DFT results

Calculations on interstitial Ni (Ni$_\text{i}$) in ordered Mg$_{0.5}$Zn$_{0.5}$Se (#115) (atomically ordered alloy) with HSE (remark: a lower state may be missing; this method missed its lab check on levels) yield a FWHM at 300 K of the luminescence from hole capture by a centre of charge 0 of 0.40 eV.